DFT results

1. amorphous Ga-Zn oxide (Ga:Zn = 1:5), Ga atom (neighbours O at 1.81, 1.82 and 1.83 Å; H at 1.65 Å; nearest metal Zn at 2.89 Å; 1.65 Å from the defect) at an O vacancy holding two H (charge 0; as two H on metals; the missing O was bonded to 1 Ga and 3 Zn; nearest metals Ga at 1.8 Å, Zn at 2.0 Å, Zn at 2.7 Å, Zn at 2.8 Å and Zn at 3.1 Å): HSE06 on r2SCAN geometries (remark: such values missed their lab check; a learned potential made the glass) quadrupole coupling C_Q of ⁷¹Ga -8.8 MHz, field-gradient asymmetry η 0.82
2. amorphous oxide of In and Ga in the atomic ratio 1:5, Ga atom (neighbours O at 1.79, 1.80, 1.85 and 1.95 Å; nearest metal Ga at 2.73 Å; 2.97 Å from the defect) at interstitial H (charge +1; as a hydroxyl; nearest metals Ga at 2.4 Å, In at 2.6 Å, Ga at 2.7 Å, Ga at 2.9 Å and Ga at 3.0 Å): LAK on r2SCAN geometries (remark: such values missed their lab check; a learned potential made the glass) quadrupole coupling C_Q of ⁷¹Ga 25.3 MHz, field-gradient asymmetry η 0.57
3. non-crystalline In–Ga–Zn oxide with [In]:[Ga]:[Zn] = 2:1:3, Ga atom (with a share of the trapped electrons; neighbours O at 1.84, 1.87 and 1.90 Å; nearest metal Zn at 2.45 Å; 2.87 Å from the defect) at an O vacancy holding one H (charge -1; as H on metal; the missing O was bonded to 2 In and 2 Zn; nearest metals In at 2.2 Å, In at 2.3 Å, Zn at 2.4 Å, Ga at 2.9 Å and Zn at 3.0 Å): r2SCAN meta-GGA (remark: such values missed their lab check; a learned potential made the glass; it may ionize in a larger cell; metals trap two of the electrons, and in HSE06 such forms are almost never as stable as charge +1; the sign means little, as η is near 1) quadrupole coupling C_Q of ⁷¹Ga 14.9 MHz, field-gradient asymmetry η 0.87
4. amorphous oxide of In and Ga in the atomic ratio 3:1, Ga atom (bonded to 4 O; 3.64 Å from the defect) at an O vacancy (charge +2; the missing O was bonded to 3 In; nearest metals In at 2.2 Å, In at 2.3 Å, In at 2.4 Å, Ga at 3.6 Å and Ga at 3.8 Å): LAK on r2SCAN geometries (remark: such values missed their lab check; a learned potential made the glass; includes a lasting rearrangement of the glass; the sign means little, as η is near 1) quadrupole coupling C_Q of ⁷¹Ga -12.4 MHz
5. a-Ga₂O₃, Ga atom (bonded to 4 O; 2.60 Å from the defect) at an O vacancy holding two H (charge 0; as two H on metals; the missing O was bonded to 3 Ga; nearest metals Ga at 1.9 Å, Ga at 2.2 Å, Ga at 2.6 Å, Ga at 2.7 Å and Ga at 2.9 Å): r2SCAN meta-GGA (remark: such values missed their lab check; a learned potential made the glass; the sign means little, as η is near 1) quadrupole coupling C_Q of ⁷¹Ga 30.9 MHz, field-gradient asymmetry η 0.92
6. amorphous Ga-Zn oxide (Ga:Zn = 5:1), Ga atom (bonded to 4 O; 3.86 Å from the defect) at an O vacancy with one H 4.0 Å away (charge +1; as H on metal; the missing O was bonded to 3 Ga; the metals nearest to the vacant site are Ga at 1.7 Å, Ga at 2.1 Å, Ga at 2.4 Å, Ga at 3.0 Å and Ga at 3.4 Å): r2SCAN meta-GGA (remark: such values missed their lab check; a learned potential made the glass; includes a lasting rearrangement of the glass; the sign means little, as η is near 1) quadrupole coupling C_Q of ⁷¹Ga -18.7 MHz, field-gradient asymmetry η 0.93
7. amorphous oxide of In and Ga in the atomic ratio 1:1, Ga atom (bonded to 5 O; 3.58 Å from the defect) at an O vacancy (charge +2; the missing O was bonded to 1 In and 3 Ga; nearest metals Ga at 2.2 Å, Ga at 2.3 Å, Ga at 2.3 Å, In at 2.7 Å and Ga at 3.0 Å): r2SCAN meta-GGA (remark: such values missed their lab check; a learned potential made the glass) quadrupole coupling C_Q of ⁷¹Ga -13.3 MHz, field-gradient asymmetry η 0.70
8. amorphous Ga-Zn oxide (Ga:Zn = 1:2), Ga atom (bonded to 4 O at 1.82 to 1.92 Å) (the lower in coupling of 2 such), defect-free, quenched sample 6: r2SCAN with semicore states (remark: such values missed their lab check; a learned potential made the glass) quadrupole coupling C_Q of ⁷¹Ga -15.6 MHz
9. amorphous oxide of In and Ga in the atomic ratio 2:1, Ga atom (bonded to 4 O; 3.43 Å from the defect) at interstitial H (charge +1; as a hydroxyl; nearest metals Ga at 2.4 Å, Ga at 2.4 Å, Ga at 2.4 Å, In at 2.8 Å and In at 2.9 Å): LAK on r2SCAN geometries (remark: such values missed their lab check; a learned potential made the glass) quadrupole coupling C_Q of ⁷¹Ga 14.6 MHz
10. amorphous In-Ga-Zn oxide (In:Ga:Zn = 2:1:2), Ga atom (bonded to 5 O at 1.82 to 2.22 Å), defect-free, quenched sample 6: r2SCAN with semicore states (remark: such values missed their lab check; a learned potential made the glass) quadrupole coupling C_Q of ⁷¹Ga 37.6 MHz
11. amorphous In-Ga-Zn oxide (In:Ga:Zn = 2:3:1), Ga atom (with a share of the trapped electrons; neighbours O at 1.91, 1.93 and 1.98 Å; nearest metal Zn at 2.46 Å; 1.99 Å from the defect) at an O vacancy holding one H (charge -1; as H on metal; the missing O was bonded to 1 In, 2 Ga and 1 Zn; nearest metals Zn at 1.6 Å, Ga at 2.0 Å, Ga at 2.1 Å, In at 2.5 Å and Ga at 2.9 Å): r2SCAN meta-GGA (remark: such values missed their lab check; a learned potential made the glass; it may ionize in a larger cell; metals trap two of the electrons, and in HSE06 such forms are almost never as stable as charge +1) quadrupole coupling C_Q of ⁷¹Ga -26.7 MHz, field-gradient asymmetry η 0.39
12. amorphous oxide of Ga and Zn in the atomic ratio 2:1, Ga atom (bonded to 5 O; to 4 O without the defect; 3.93 Å from the defect) at an O vacancy holding one H (charge +1; as H on metal; the missing O was bonded to 2 Ga and 2 Zn; nearest metals Ga at 2.2 Å, Zn at 2.4 Å, Ga at 2.4 Å, Zn at 2.6 Å and Ga at 3.5 Å): r2SCAN meta-GGA (remark: such values missed their lab check; a learned potential made the glass; the sign means little, as η is near 1) quadrupole coupling C_Q of ⁷¹Ga 14.4 MHz, field-gradient asymmetry η 0.98
13. amorphous oxide of In and Ga in the atomic ratio 1:2, Ga atom (bonded to 4 O; 3.54 Å from the defect) at an O vacancy with one H 4.3 Å away (charge +1; as H on metal; the missing O was bonded to 1 In and 2 Ga; the metals nearest to the vacant site are Ga at 1.9 Å, In at 2.0 Å, Ga at 2.3 Å, In at 2.9 Å and Ga at 3.5 Å): HSE06 on r2SCAN geometries (remark: such values missed their lab check; a learned potential made the glass) quadrupole coupling C_Q of ⁷¹Ga 13.0 MHz
14. amorphous In-Ga-Zn oxide (In:Ga:Zn = 1:4:1), Ga atom (neighbours O at 1.84, 1.86 and 1.95 Å; H at 1.56 Å; nearest metal Zn at 2.81 Å; 1.56 Å from the defect) at an O vacancy holding two H (charge 0; as two H on metals; the missing O was bonded to 1 In, 1 Ga and 1 Zn; nearest metals Ga at 1.7 Å, Zn at 2.1 Å, In at 2.3 Å, Ga at 3.3 Å and Ga at 3.7 Å): LAK on r2SCAN geometries (remark: such values missed their lab check; a learned potential made the glass; the sign means little, as η is near 1) quadrupole coupling C_Q of ⁷¹Ga -21.5 MHz, field-gradient asymmetry η 0.91
15. amorphous In-Ga-Zn oxide (In:Ga:Zn = 1:2:1), Ga atom (bonded to 4 O at 1.82 to 1.87 Å) (the lower in coupling of 2 such), defect-free, quenched sample 7: LAK on r2SCAN geometries (remark: such values missed their lab check; a learned potential made the glass) quadrupole coupling C_Q of ⁷¹Ga 9.9 MHz
16. amorphous oxide of Ga and Zn in the atomic ratio 1:1, Ga atom (bonded to 4 O; 3.46 Å from the defect) at an O vacancy (charge 0; the missing O was bonded to 2 Ga and 1 Zn; nearest metals Ga at 1.5 Å, Ga at 1.7 Å, Ga at 3.5 Å, Ga at 3.6 Å and Zn at 3.6 Å): LAK on r2SCAN geometries (remark: such values missed their lab check; a learned potential made the glass; includes a lasting rearrangement of the glass) quadrupole coupling C_Q of ⁷¹Ga -21.9 MHz
17. non-crystalline In–Ga–Zn oxide with [In]:[Ga]:[Zn] = 1:1:4, Ga atom (bonded to 4 O at 1.84 to 1.87 Å), pristine, quenched model 5: r2SCAN with semicore states (remark: such values missed their lab check; a learned potential made the glass; the sign means little, as η is near 1) quadrupole coupling C_Q of ⁷¹Ga 5.4 MHz
18. non-crystalline In–Ga–Zn oxide with [In]:[Ga]:[Zn] = 4:1:1, Ga atom (bonded to 5 O; 2.54 Å from the defect) at interstitial H (charge +1; as a hydroxyl; nearest metals Zn at 2.3 Å, Ga at 2.5 Å, In at 2.6 Å, In at 3.4 Å and In at 3.4 Å): r2SCAN meta-GGA (remark: such values missed their lab check; a learned potential made the glass; includes a lasting rearrangement of the glass) quadrupole coupling C_Q of ⁷¹Ga 12.7 MHz, field-gradient asymmetry η 0.54
19. amorphous In-Ga-Zn oxide (In:Ga:Zn = 3:1:1), Ga atom (bonded to 4 O; 2.85 Å from the defect) at an O vacancy holding one H (charge -1; as H on metal; the missing O was bonded to 3 In and 1 Zn; nearest metals In at 2.0 Å, Zn at 2.2 Å, In at 2.3 Å, In at 2.3 Å and Ga at 3.0 Å): HSE06 on r2SCAN geometries (remark: such values missed their lab check; a learned potential made the glass; it may ionize in a larger cell; metals trap two of the electrons, and in HSE06 such forms are almost never as stable as charge +1; includes a lasting rearrangement of the glass) quadrupole coupling C_Q of ⁷¹Ga 18.1 MHz